First-principles data

Task: estimate the r2SCAN+rVV10 result for a B atom (in BH3; bonded to 3 H, and to 2 Si of the surface) of reacted BH3 (inserted into a surface Si-Si bond) on silicon (100) surface in the 2×1 reconstruction with one chlorine atom bonded to each dimer atom (coverage 0.85 per nm²) (remark: other products may be lower).
Answer: shortest B–H bond length 1.20 Å, length of the longest boron–hydrogen bond 1.23 Å, shortest B–Si bond length to the surface 2.00 Å, largest B(adsorbate)–Si(surface) bond distance 2.07 Å and height above the topmost non-hydrogen atom of the adsorbate-free surface -0.7 Å